## V₂InC (space group P6₃/mmc, no. 194)
HSE06 results
DOS within ~0.2 eV of EF: 0.439 states/eV per atom

## PtCu₃Ag₂ (space group P3̄m1, no. 164)
r²SCAN+rVV10 results
DOS within ~0.2 eV of EF: 0.315 states/eV per atom

## Mg₄IrPtSi₂ (space group P6̄m2, no. 187), with the lattice vectors of Mg₄IrPtAl₂
r²SCAN+SOC results
DOS within ~0.2 eV of EF: 0.151 states/eV per atom

## ordered Sn₀.₂₅Ge₀.₇₅ (space group R3̄m, no. 166)
PBEsol results
DOS within ~0.2 eV of EF: 0.058 states/eV per atom